DFT results

## orthorhombic OsOCl₂ (Immm), 2D sheet, 1 layer
rVV10 results
remark: doubtful
work function φ: 5.16 eV

## tetragonal RhMo(110) surface (P4/mmm), 11.5 Å film
PBEsol results
work function φ: 4.58 eV

## trigonal AlZnPd₄Zr₂(10-10) surface (P-3m1), 3.7 Å film
HSE06 results
work function φ: 3.85 eV

## Ti3Ru4Al, (100) film, about 9 Å thick ({110} on the underlying cubic axes), with Ir for the outermost Al
HSE06 results
remark: doubtful: this k-mesh is coarse for a metal
work function φ: 4.73 eV

## Mg4NiAu2 (R-3m), (10-10) surface, 5.2 Å film
PBEsol results
work function φ: 3.78 eV

## trigonal CuNi₃Co₂(0001) surface (P-3m1), 6.1 Å film
r2SCAN results
work function φ: 4.73 eV

## hexagonal GaScMg(10-10) surface (P-62m), 18.1 Å film
HSE06 results
work function φ: 3.57 eV

## Ba2ScO4 (I4/mmm), (001) surface, 19.8 Å film
r2SCAN results
work function φ: 4.31 eV